Crystal	Symmetry	Case	Theory	Remark	Result
triclinic InSbSe4	P-1	-	DFT-r2SCAN	-	density of states within about 0.4 eV of the Fermi level 0.320 states/eV per atom
tetragonal Ti2FePt	P4/mmm	-	mBEEF	-	density of states within about 0.2 eV of the Fermi level 0.833 states/eV per atom; mean Fermi velocity 2.734 10⁵ m/s
BaSrIrMg	R3m	-2.4% biaxial strain in the (0001) plane	DFT-PBEsol	doubtful	mean Fermi velocity 3.058 10⁵ m/s
tetragonal BaMgAu	P4/nmm	-	DFT-HSE06	-	density of states within about 0.2 eV of the Fermi level 0.569 states/eV per atom
trigonal Zr2PdAg3Al2	P3m1	-	MACE-MPA-0 (machine-learned potential)	-	energy of formation -0.31 eV per atom
tetragonal Si2ZrGeO8	I-42m	-	MACE-MPA-0 (machine-learned potential)	without LO-TO splitting	top optical phonon 844 cm⁻¹
NaLiSc2S4	P3m1	at 16 GPa	DFT-HSE06	-	lattice constant a 3.504 Å; lattice constant c 23.99 Å; density 3.229 g/cm³; mean distance to the nearest neighbour 2.491 Å; shortest distance from Sc to its first shell of neighbours 2.480 Å; longest distance from Sc to its first shell of neighbours 2.493 Å
tetragonal Mg5NiIn	P4/mmm	-	GAM	-	lowest optical phonon at the zone centre (negative if imaginary) 106.0 cm⁻¹
rhombohedral AuSbO2	R-3m	-	SCAN	-	volume 17.2 Å³ per atom
orthorhombic VSe	Cmcm	[010] axis strained uniaxially by +1.5%	DFT-PBEsol	-	lattice constant a 3.786 Å; lattice constant b 6.058 Å; lattice constant c 5.897 Å; density 6.379 g/cm³; mean distance to the nearest neighbour 2.563 Å; shortest distance from V to its first shell of neighbours 2.563 Å
orthorhombic Mg4SSe2Te	C222	[001] axis strained uniaxially by +0.8%	DFT-HSE06	-	calculated smallest direct gap 3.276 eV
cubic Hf3VN	Pm-3m	-	WC	-	volume 16.7 Å³ per atom
PbMoF6	P312	-1.5% uniaxial strain along [0001]	DFT-PBEsol	-	largest spin moment on one atom 1.648 μB; energy relative to the unstrained cell 0.211 meV/atom; uniaxial stress, positive in tension -0.435 GPa
tetragonal Nb8Re	I4/mmm	8 GPa	r2SCAN+rVV10	-	density of states within about 0.2 eV of the Fermi level 1.022 states/eV per atom
ScPd2Ga7	I4/mmm	-	DFT-PBEsol	-	energy of formation -0.51 eV per atom
Al3Mo2Cu	P4/mmm	-	PBEsol+DMFT	-	largest lasting moment of a d shell in the paramagnet 0.097 μB; largest instantaneous moment of a d shell 1.735 μB; mass enhancement of the quasiparticles 1.066